DFT results

Ge0.32Se0.58S0.1 glass by r2SCAN with HSE06's shift (remark: a learned potential made the glass; this method failed a lab check: Tauc gap, between like materials) → computed E_g (Tauc) 1.76 eV
Y0.45Nb0.29Hf0.26O1.92 glass by r2SCAN with HSE06's shift (remark: a learned potential made the glass) → computed E_g (Tauc) 4.48 eV, index of refraction at 633 nm 2.070
amorphous C58Si22H20 at 1.798 g/cm³ by r2SCAN+rVV10 (remark: a learned potential made the glass) → elastic modulus 101 GPa, average CN 3.41, average bond distance 1.739 angstrom, energy of formation 0.321 eV per atom, hydrostatic pressure P -1.1 GPa
In0.82Si0.18O1.59 glass by r2SCAN with HSE06's shift (remark: a learned potential made the glass) → index of refraction at 633 nm 2.001
amorphous Sn80Zr12In8 oxide by r²SCAN (remark: a learned potential made the glass) → ε_s 15.2
Al0.5La0.26Si0.14Ta0.1O1.67 glass by HSE (remark: a learned potential made the glass) → computed gap with tail states 5.34 eV
non-crystalline 49.1Al2O3–29.5Ga2O3–21.4WO3 (mol%) by r2SCAN+rVV10 (remark: a learned potential made the glass) → density 4.452 g/cm3, elastic modulus 118 GPa, avg. CN of cations 4.60, average bond distance 1.836 angstrom, energy of formation -2.65 eV per atom
Zn0.57In0.3W0.13O1.41 glass by r²SCAN (remark: a learned potential made the glass) → ε_s 16.8
B0.44Mg0.3Al0.26O1.35 glass by r2SCAN with HSE06's shift (remark: a learned potential made the glass) → computed E_g (Tauc) 6.22 eV, index of refraction at 633 nm 1.574
Hf0.64Si0.23Al0.08Ti0.05O1.96 glass by r2SCAN+rVV10 (remark: a learned potential made the glass) → density 6.997 g/cm3, elastic modulus 118 GPa, avg. CN of cations 5.63, average bond distance 2.000 angstrom, energy of formation -3.46 eV per atom
Hf0.53Zr0.47Ox glass by r2SCAN with HSE06's shift (remark: a learned potential made the glass) → computed E_g (Tauc) 5.16 eV, index of refraction at 633 nm 2.145
amorphous Al39Hf34Sr27 oxynitride with 25% N by r²SCAN (remark: a learned potential made the glass) → ε_s 13.3